Simulation summary

Calculations on Hf on the Ac site in Cs₂Ac₂ZrSe₆ (C2/m) (growth conditions giving the lowest defect formation energy) with r2SCAN+rVV10 with HSE06 band edges (remark: further charges may be stable) yield an E_form (E_F at midgap) of -0.26 eV.

Calculations on Cl on the O site in K₂UO₄ (I4/mmm) (Wyckoff 4e, x = 0, y = 0, z = 0.15) with HSE06 yield a donor level (+/0) above E_v of 2.32 eV and a donor level (+/0) below E_c of 1.60 eV.